At the TM level, cobalt replacing nickel (CoNi) in N₂NiY₂ [I4/mmm, No. 139] (1/5 substitution) (remark: doubtful: it includes the strain energy of another functional's geometry) shows a substitution energy of 0.35 eV.
At the BEEF-vdW level, Ag substituting for Ru (14-fold site) in NbRu2RhAl2 [P4mm] (1 in 8) shows a substitution energy of 1.80 eV.
At the r2SCAN+rVV10 level, aluminum replacing arsenic (AlAs) in As₃Te₄Y₈Zn [R-3m, No. 166] (1/6 substitution) shows a substitution energy of 3.62 eV.
According to MACE-MPA-0 (machine-learned potential), Pd substituting for Y (15-fold site) in Y5Si3 [P63/mcm] (1 in 20) has a substitution energy of 1.03 eV.
According to PBEsol, titanium replacing chromium (TiCr) in B₄CrTa [P6/mmm, No. 191] (1/4 substitution) has a substitution energy of -2.22 eV.
At the HSE06 level, Bi substituting for W (next to 1 C and 5 N) in NbW3CN3 [Cm] (1 in 9) (remark: doubtful: it includes the strain energy of another functional's geometry) shows a substitution energy of 5.14 eV.
According to OFR2, strontium replacing yttrium (SrY) (site 1 of 2) in As₅PY₆ [C2/m, No. 12] (1/18 substitution) (remark: doubtful: it includes the strain energy of another functional's geometry) has a substitution energy of 1.65 eV.
According to r2SCAN, Zn substituting for Ge in Mg2Co2Ge [C2/m] (1 in 6) (remark: doubtful: the cell isn't fully relaxed) has a substitution energy of 0.54 eV.
At the PBEsol level, chlorine replacing tellurium (ClTe) in FeHf₆Te₂ [P31m, No. 157] (1/6 substitution) shows a substitution energy of 1.36 eV.
According to r2SCAN+D3(BJ), As substituting for Se (site 5 of 6) in TaW3S2Se6 [Pm] (1 in 12) has a substitution energy of 1.50 eV.
At the HSE06 level, silver replacing rhodium (AgRh) in RhSi₃Y₃ [P-1, No. 2] (1/4 substitution) shows a substitution energy of 2.15 eV.
At the r2SCAN+SOC level, magnesium replacing zinc (MgZn) (next to 12 Zn) in PdZn₇ [Fm-3m, No. 225] (1/28 substitution) (remark: doubtful: it includes the strain energy of another functional's geometry) shows a substitution energy of 0.03 eV.
At the mBEEF level, gallium replacing cobalt (GaCo) in Al₂CoRh [Fm-3m, No. 225] (1/8 substitution) (remark: doubtful: it includes the strain energy of another functional's geometry) shows a substitution energy of 2.42 eV.
At the HSE06 level, iridium replacing cobalt (IrCo) in CoNiTiZn [I-4m2, No. 119] (1/8 substitution) shows a substitution energy of -1.54 eV.
At the BEEF-vdW level, Se substituting for O in spinel GeCu2O4 [I41/amd] (1 in 16) (remark: doubtful: it includes the strain energy of another functional's geometry) shows a substitution energy of 2.78 eV.
According to r2SCAN, zinc replacing gallium (ZnGa) in Ga₂Mg₅ [C2/c, No. 15] (1/8 substitution) has a substitution energy of 0.37 eV.
At the BEEF-vdW level, gallium replacing tin (GaSn) (site 2 of 3) in IrLa₂Ni₃Sn₄ [C222, No. 21] (1/12 substitution) (remark: doubtful: it includes the strain energy of another functional's geometry) shows a substitution energy of -0.03 eV.
At the HSE06 level, tin replacing gallium (SnGa) (site 5 of 5) in Al₂Ga₅Sb₇ [Cm, No. 8] (1/15 substitution) (remark: doubtful) shows a substitution energy of 1.40 eV.
According to PBEsol, arsenic replacing antimony (AsSb) (next to 2 Sb and 4 Sn) in Sb₃Sn [Pmm2, No. 25] (1/24 substitution) (remark: doubtful) has a substitution energy of 0.08 eV.
According to HSE06, calcium replacing bismuth (Ca_Bi) in zircon-type BiO₄V (1/6 substitution) (remark: doubtful: it includes the strain energy of another functional's geometry) has a substitution energy of -2.27 eV.
At the r2SCAN+D3(BJ)-ATM level, gold replacing mercury (AuHg) in F₆HgRh [R-3, No. 148] (1/4 substitution) shows a substitution energy of 2.18 eV.
According to PET-MAD-S 1.6 (machine-learned potential), carbon replacing nitrogen (CN) in InNY₂ [R-3m, No. 166] (1/7 substitution) has a substitution energy of 2.47 eV.
According to r2SCAN, nitrogen replacing carbon (NC) in CPSc₃ [Cmcm, No. 63] (1/6 substitution) has a substitution energy of -2.41 eV.
According to PET-OMat-S (machine-learned potential), indium replacing vanadium (In_V) in S₂Te₂VW [P-6m2, No. 187] (1/4 substitution) (remark: doubtful: it includes the strain energy of another functional's geometry) has a substitution energy of 2.71 eV.